gaseous SiF2(NH3), name: amminedifluorosilicon
functional: ωB97X-D3(BJ)
zero-point energy: 1.195 eV
lowest harmonic wavenumber: 54 cm-1
highest harmonic wavenumber: 3618 cm-1

gaseous Sn(OAc)2, name: bis(acetato)tin
functional: ωB97X-D3(BJ)
zero-point energy: 2.803 eV

gaseous TiMeF2⁺, singlet, cation of: difluoro(methyl)titanium
functional: ωB97X-D3(BJ)
zero-point energy: 1.067 eV
lowest harmonic wavenumber: 95 cm-1
highest harmonic wavenumber: 3141 cm-1

gaseous BCl2(PH3)⁻, singlet, anion of: dichloro(phosphine)boron
functional: ωB97X-D3(BJ)
zero-point energy: 0.839 eV
lowest harmonic wavenumber: 147 cm-1
highest harmonic wavenumber: 2149 cm-1

gaseous HfEt(NMe2)3⁺, doublet, rearranged, cation of: tris(dimethylamido)(ethyl)hafnium
functional: ωB97X-D3(BJ)
zero-point energy: 8.403 eV

gaseous TaPhF4, name: tetrafluoro(phenyl)tantalum
functional: ωB97X-D3(BJ)
zero-point energy: 2.740 eV

gaseous CoCl(OH)⁺, quintet, cation of: chloro(hydroxo)cobalt
functional: ωB97X-D3(BJ)
zero-point energy: 0.360 eV
lowest harmonic wavenumber: 55 cm-1
highest harmonic wavenumber: 3824 cm-1

gaseous PtBr2, name: platinum dibromide
functional: ωB97X-D3(BJ)
zero-point energy: 0.041 eV

gaseous YH3⁻, doublet, anion of: yttrium trihydride
functional: ωB97X-D3(BJ)
zero-point energy: 0.322 eV

gaseous [(ZnBr2)2]⁻, doublet, rearranged, anion of: zinc dibromide dimer
functional: ωB97X-D3(BJ)
zero-point energy: 0.103 eV
lowest harmonic wavenumber: 50 cm-1
highest harmonic wavenumber: 298 cm-1

gaseous Sc(OMe)3⁻, doublet, anion of: trimethoxoscandium
functional: ωB97X-D3(BJ)
zero-point energy: 3.300 eV

gaseous RhFCl⁺, triplet, cation of: chlorofluororhodium
functional: ωB97X-D3(BJ)
remark: a ground state's spin is unsure
zero-point energy: 0.093 eV